{"formula": "low-density amorphous InGaZnO4 (5.53 g/cm³)", "case": "Ga atom (bonded to 4 O; 3.99 Å from the defect) at interstitial H (charge -1; as a hydroxyl; nearest metals Zn at 2.4 Å, Ga at 2.5 Å, In at 2.5 Å, In at 2.8 Å and Ga at 3.2 Å)", "xc": "r²SCAN", "remark": "such values missed their lab check; a learned potential made the glass; metals trap two of the electrons, and in HSE06 such forms are almost never as stable as charge +1; includes a lasting rearrangement of the glass", "quadrupole coupling C_Q of ⁷¹Ga [MHz]": -22.9, "field-gradient asymmetry η": 0.42}